Simulation summary

NCO⁻ formation from TiCl$_{3}$(NCO) by gas-phase DEA with loss of neutral TiCl$_{3}$
functional: PBE0-D3(BJ)//ωB97X-D3(BJ)
remark: not checked against measurements
thermochemical threshold energy at 0 K: 0.56 eV

ZnH⁻ formation through loss of neutral CF$_{3}$ in DEA to gaseous ZnH(CF$_{3}$)
functional: PBE0-D3(BJ)//ωB97X-D3(BJ)
remark: not checked against measurements
thermochemical threshold energy at 0 K: 2.19 eV

e + Si$_{3}$Cl$_{8}$ → SiCl$_{3}$ + Si(SiCl$_{3}$)Cl$_{2}$+ + 2e (dissociative ionization, gas phase), parent molecule: octachlorotrisilane
functional: B2GP-PLYP-D3(BJ)//ωB97X-D3(BJ)
remark: not checked against measurements
thermochemical threshold energy at 0 K: 10.74 eV

electron-induced heterolytic dissociation W(CO)$_{5}$(OH$_{2}$) → W(CO)$_{4}$(OH$_{2}$)⁻ + CO⁺ in the gas phase
functional: r²SCAN-D4//ωB97X-D3(BJ)
remark: not checked against measurements
thermochemical threshold energy at 0 K: 14.19 eV

SnHF$_{2}$⁺ formation from gas-phase SnH$_{2}$F$_{2}$ (e⁻ + SnH$_{2}$F$_{2}$ → SnHF$_{2}$⁺ + H + 2e⁻)
functional: CCSD(T)//ωB97X-D3(BJ)
remark: not checked against measurements
thermochemical threshold energy at 0 K: 12.05 eV

e + CHF$_{2}$CF$_{2}$ → CF$_{2}$ + CHF$_{2}$+ + 2e (dissociative ionization, gas phase), parent molecule: 1,1,2,2-tetrafluoroethyl radical
functional: r²SCAN-D4//ωB97X-D3(BJ)
remark: not checked against measurements
thermochemical threshold energy at 0 K: 11.29 eV

the gas-phase dissociative electron attachment e⁻ + ZnMe(StBu) → ZnMe + StBu⁻
functional: ωB97M-V//ωB97X-D3(BJ)
remark: not checked against measurements
thermochemical threshold energy at 0 K: 1.46 eV

gas-phase dissociative ionization e⁻ + RhCp(NCMe) → RhCp⁺ + MeCN + 2 e⁻, NCMe: acetonitrile
functional: PBE0-D3(BJ)//ωB97X-D3(BJ)
remark: not checked against measurements
thermochemical threshold energy at 0 K: 7.70 eV

the gas-phase dissociative electron attachment e⁻ + MoHCl4 → MoCl4⁻ + H
functional: r²SCAN-D4//ωB97X-D3(BJ)
remark: not checked against measurements
thermochemical threshold energy at 0 K: -1.14 eV

gas-phase electron-impact dissociative ionization MoCl(CO)$_{5}$ + e⁻ → CO⁺ + MoCl(CO)$_{4}$ + 2e⁻
functional: r²SCAN-D4//ωB97X-D3(BJ)
remark: not checked against measurements
thermochemical threshold energy at 0 K: 15.03 eV

the gas-phase dissociative electron attachment e⁻ + SiH2(SMe) → SiH2 + SMe⁻
functional: ωB97M-V//ωB97X-D3(BJ)
remark: not checked against measurements
thermochemical threshold energy at 0 K: 0.81 eV

dissociative attachment process e + IrO$_{2}$Br$_{2}$ → Br⁻ + IrO$_{2}$Br in the gas phase
functional: B2GP-PLYP-D3(BJ)//ωB97X-D3(BJ)
remark: not checked against measurements; spin-contaminated
thermochemical threshold energy at 0 K: -2.69 eV